First-principles data

Calculations on a Zr atom (bonded to 6 O at 2.05 to 2.26 Å and 1 Si at 2.83 Å; 4.0 Å from the defect's centre; 1.4 Å into the orthorhombic Hf0.5Zr0.5O2 from the interface) at an O vacancy with added H (charge -1; 0.3 Å into the amorphous SiO2 from the interface) in a stack of interface model of orthorhombic Hf₀.₅Zr₀.₅O₂(100) on a-SiO₂ with PBEsol ΔSCF on HSE06 geometries (remark: atoms' shifts narrowly missed their lab check; one small model of the interface; the alloy is an ordered stand-in; atoms move off their sites) yield a Zr 3d core-level shift vs. the average line in pristine orthorhombic Hf₀.₅Zr₀.₅O₂ of -0.38 eV, an initial-state contribution to the Zr 3d core-level shift, referenced to the mean line in defect-free orthorhombic Hf₀.₅Zr₀.₅O₂ of -0.22 eV and a total minus initial-state Zr 3d binding-energy shift, both referenced to the average inside orthorhombic Hf₀.₅Zr₀.₅O₂ without the defect of -0.16 eV.
With rev-vdW-DF2, we obtain for the band of the O-H stretch of OH bonded to Si (one mode per cell) at the reacting site after the step Si-O-H* + HfCl4 → Si-O-HfCl3* + HCl (earlier: SiCl4 binds at O-H and loses Cl as HCl, then H2O replaces the grafted group's Cl with OH, releasing HCl (three times)) on (101) surface of α-cristobalite SiO₂ with 4.9 Q³ silanols/nm² (1.6 nm² cell) (remark: not checked against measurements; the product may have lower forms) an IR intensity per cell with the field normal to the surface of 37 km/mol.
Calculations on the ligand transfer F* + AlCl(CH3)2 → CH3* + AlFCl(CH3), which hands CH3 to a top Zr atom (originally bonded to 6 F; already with 1 CH3 in place of as many F) on β-ZrF₄(100) surface (1.54 nm² cell) with HSE06-D3(BJ)//r2SCAN+rVV10 (remark: r2SCAN+rVV10 missed its lab check on barriers; a barrierless path may exist; a higher saddle may lie on the way; a lower path may exist; the barrier may be largely the molecule's release from another site) yield an activation energy from the adsorbed state of 1.25 eV, a transition-state energy vs. reactants at infinite separation of -0.44 eV and a barrier for the reverse step, starting from the adsorbed products of 0.18 eV.
With RPBE//rev-vdW-DF2, we obtain for AlH₃(N(CH₃)₃) adsorbed at the mixed Al–Rh termination of RhAl(110) in the presence of 3.0 pre-adsorbed CH₂CHCH₂ per nm² (1.01 nm² cell) (remark: the same calculation in rev-vdW-DF2 missed its lab check on clean surfaces; it may split as it lands) a change in adsorbate binding energy from the clean surface (positive = weakened, negative = strengthened) of 1.23 eV.